Computed values

Calculations on Mg$_\text{i}$ in rutile titanium dioxide (space group P4$_2$/mnm, tetragonal) with r²SCAN yield a volume that one added Mg atom takes up of 14.7 Å³ and a change of the cell's net moment with one Mg atom added of 0.61 μB. Calculations on Mg$_\text{i}$ in o-zirconium(IV) nitride with r²SCAN yield a volume that one added Mg atom takes up of 10.9 Å³ and a change of the cell's net moment with one Mg atom added of 0.00 μB. With r²SCAN, we obtain for Mg$_\text{i}$ in ordered In$_{0.75}$Al$_{0.25}$N (space group Cm, monoclinic) a volume that one added Mg atom takes up of 14.5 Å³ and a change of the cell's net moment with one Mg atom added of 0.00 μB. With r²SCAN, we obtain for Mg$_\text{i}$ in ScIrO$_4$ (scandium iridium oxide) (space group P2$_1$/c, monoclinic) a volume that one added Mg atom takes up of 8.9 Å³ and a change of the cell's net moment with one Mg atom added of 1.93 μB. With r²SCAN, we obtain for Mg$_\text{i}$ in Ba$_2$Fe$_6$O$_{11}$ (barium iron oxide) (space group Pnnm, orthorhombic) (remark: with one Fe atom pushed out of its site) a volume that one added Mg atom takes up of 9.9 Å³. Calculations on Mg$_\text{i}$ in MgRuO$_4$ (magnesium ruthenium oxide) (space group P2/c, monoclinic) with r²SCAN yield a volume that one added Mg atom takes up of 9.8 Å³ and a change of the cell's net moment with one Mg atom added of 0.11 μB.